Computed values

Q: What does optB88-vdW//rev-vdW-DF2 give for Ru(10-15) with adsorbed CH<sub>3</sub>C(CH)CHC(CH<sub>2</sub>)CH<sub>3</sub> (remark: the same calculation in rev-vdW-DF2 missed its lab check)?
A: The reaction energy of formation from gaseous CH<sub>4</sub> and gaseous H<sub>2</sub> is 4.35 eV.

Q: What does HISS give for interstitial H near the interface of GeO2 on Ge(001) (3.7 Å into the amorphous GeO2 from interface 1, bonded to 1 O at charge +1, bonded to 1 O at charge -1, Fermi level at the VBM of Ge, against H2 molecules) (remark: one site in one model; the H stays a proton, with its electrons on the stack's own atoms; not checked against measurements)?
A: The defect formation energy E<sub>f</sub> for q = 0 is 0.81 eV and the defect formation energy E<sub>f</sub> for q = -1 is 1.76 eV.

Task: estimate the optB88-vdW//rev-vdW-DF2 result for Co(0001) with adsorbed CH<sub>3</sub>CH(C)NC(CH<sub>3</sub>)O (remark: the same calculation in rev-vdW-DF2 missed its lab check).
Answer: formation energy w.r.t. CH<sub>4</sub>(g) + NH<sub>3</sub>(g) + H<sub>2</sub>O(g) + H<sub>2</sub>(g) 4.52 eV

Task: estimate the RPBE//rev-vdW-DF2 result for CH3NCH2CH adsorbed on Ni/Si-terminated NiSi(111) (remark: the same calculation in rev-vdW-DF2 missed its lab check).
Answer: reaction energy to form it from the gases CH<sub>4</sub>, NH<sub>3</sub> and H<sub>2</sub> 2.93 eV

Q: What does optB88-vdW//rev-vdW-DF2 give for AlH(acac) adsorbed on Cu(111) (acac: acetylacetonate) (remark: the same calculation in rev-vdW-DF2 missed its lab check)?
A: The formation energy referenced to solid Al and gas-phase CH<sub>4</sub>, H<sub>2</sub>O and H<sub>2</sub> is 2.40 eV.

Q: What does r²SCAN+rVV10//rev-vdW-DF2 give for CHCHCHCCH adsorbed on the Si-terminated CoSi<sub>2</sub>(111) surface (remark: the same calculation in rev-vdW-DF2 missed its lab check)?
A: The reaction energy of formation from gaseous CH<sub>4</sub> and gaseous H<sub>2</sub> is 5.93 eV.

Q: What does HISS give for one F atom replacing one O atom in amorphous In-Ga-Zn oxide (In:Ga:Zn atomic ratio 2:3:1) (Fermi level at E<sub>c</sub>, reference states 1/2 F<sub>2</sub> and 1/2 O<sub>2</sub>, first shell of the O site before defect formation: Ga 1.86 Å, Zn 2.05 Å, In 2.10 Å, In 2.30 Å) (remark: a learned potential made the glass; not checked against measurements; one site in one model)?
A: The E^f (q = +1) is -0.33 eV and the E^f (q = -1) is 1.60 eV.

Q: What does r2SCAN give for a Ge vacancy near the interface of pseudomorphic Si<sub>0.5</sub>Ge<sub>0.5</sub> on Si(001) (4.9 Å into the Si0.5Ge0.5 from interface 1, at a site bonded to 2 Ge + 2 Si, Fermi level at the VBM of Si0.5Ge0.5, against Ge) (remark: one site in one model; not checked against measurements)?
A: The defect formation energy E<sub>f</sub> for q = 0 is 2.96 eV, the defect formation energy E<sub>f</sub> for q = -1 is 3.13 eV and the defect formation energy E<sub>f</sub> for q = -2 is 3.44 eV.

Task: estimate the RPBE//rev-vdW-DF2 result for Ru(C<sub>6</sub>H<sub>6</sub>) on Ru/Si-terminated RuSi(110) (CsCl prototype) (remark: the same calculation in rev-vdW-DF2 missed its lab check).
Answer: formation energy, ΔE<sub>form</sub>, using solid Ru, CH<sub>4</sub> gas and H<sub>2</sub> gas as references 7.25 eV

Task: estimate the RPBE//rev-vdW-DF2 result for CH2CH adsorbed on Al/Co-terminated CoAl(110) (remark: the same calculation in rev-vdW-DF2 missed its lab check).
Answer: reaction energy of formation from gaseous CH<sub>4</sub> and gaseous H<sub>2</sub> 2.25 eV

Q: What does RPBE//rev-vdW-DF2 give for Ni(CO)<sub>3</sub> adsorbed on the Si-terminated NiSi<sub>2</sub>(111) surface (remark: the same calculation in rev-vdW-DF2 missed its lab check)?
A: The formation energy referenced to solid Ni and gas-phase CH<sub>4</sub>, H<sub>2</sub>O and H<sub>2</sub> is 5.95 eV.

Q: What does RPBE//rev-vdW-DF2 give for Rh(111) with adsorbed BHF (remark: the same calculation in rev-vdW-DF2 missed its lab check; some starts fell apart, so it may be short-lived)?
A: The reaction energy to form it from the gases BH<sub>3</sub>, HF and H<sub>2</sub> is -1.69 eV.